Q: What does r²SCAN give for an O atom (bonded to 1 In and 2 Zn at 1.88 to 2.15 Å) in low-density a-InGaZnO4 (ρ = 5.53 g/cm³) (no defects, quench #2) (remark: such values missed their lab check; a learned potential made the glass)?
A: The quadrupole coupling C_Q of ¹⁷O is 1.72 MHz and the field-gradient asymmetry η is 0.44.